DFT results

At the DFT (r2SCAN) level, Ti6AlSb (Amm2) shows an avg. Bader vol. (Ti) of 14.5 Å3, an avg. Bader vol. (Al) of 22.4 Å3 and an avg. Bader vol. (Sb) of 28.6 Å3. At the DFT (r2SCAN) level, BaIrSi<sub>2</sub> (barium iridium silicide) (#20) shows an avg. Bader vol. (Ba) of 24.1 Å3, an avg. Bader vol. (Ir) of 25.2 Å3 and an avg. Bader vol. (Si) of 16.1 Å3. According to r2SCAN+U, MgV<sub>3</sub>O<sub>6</sub> (magnesium vanadium oxide) (#1) has an avg. Bader vol. (Mg) of 4.9 Å3, an avg. Bader vol. (V) of 7.9 Å3 and an avg. Bader vol. (O) of 13.9 Å3. According to DFT (r2SCAN), Ag<sub>6</sub>ZnAl<sub>5</sub> intermetallic (#12) has an avg. Bader vol. (Ag) of 19.2 Å3, an avg. Bader vol. (Zn) of 15.1 Å3 and an avg. Bader vol. (Al) of 13.0 Å3.